Simulation summary

| compound | space group | case | theory | result |
|---|---|---|---|---|
| Ga7Pd2Sc | I4/mmm | - | SevenNet-0 (machine-learned potential) | wavenumber of the lowest-lying optical phonon at the Brillouin zone centre (negative if imaginary) 43.01 cm^-1 |
| InFe7CN | P4/nmm | - | DFT (PBEsol) | magnetic moment 1.0 Bohr magnetons per atom |
| Cd5Mg2STe6 | Cm | uniaxial strain ∥ [010]: -1% | HSE06 hybrid DFT | calculated electronic band gap 1.7 eV |
| D022 GaMn3 | I4/mmm | external pressure of 4 GPa | r2SCAN meta-GGA | V/N 12 Å³/atom |